Calculated properties

At the r2SCAN level, Al$_{16}$Ir$_{19}$Si$_{26}$ [C2, #5] shows a net spin moment of 0.00 μ_B/atom.